{"compound": "Al4Ga4P3As5", "space_group": "Pm", "system": "+0.8% uniaxial strain along [010]", "method": "DFT (PBEsol)", "V/N [A^3/atom]": 21.9}
{"compound": "AlGaIn2O6", "space_group": "P-6m2", "method": "PBEsol+D3", "lowest optical-branch frequency at the BZ center (negative for an imaginary mode) [1/cm]": 86.42}
{"compound": "SnSi4CGe4", "space_group": "R3m", "method": "PET-MAD-S 1.6 (machine-learned potential)", "V/N [A^3/atom]": 20.4}
{"compound": "SnSi3O8", "space_group": "Fmm2", "system": "at 1 GPa", "method": "DFT (PBE)", "longest O bond length in the first coordination shell [angstrom]": 1.639, "volumetric strain [%]": -1.050}